First-principles data

Task: estimate the PBEsol on HSE06 geometries result for the (Zr_Hf–W_Hf) defect complex in monoclinic hafnium oxide (space group P2₁/c, No. 14) (charge +1, spin 1/2, about C1 symmetry, nucleus: W with 7 O at 1.91 to 2.21 Å, part of the defect and with the most spin) (remark: transition-metal guests' couplings missed their lab check; much of the isotropic part may be the PAW potential's error; the PAW potential made test molecules' isotropic parts too large; the orbital term is left out, and may be large; the isotropic part lacks core polarization).
Answer: ¹⁸³W isotropic hyperfine coupling constant -110 MHz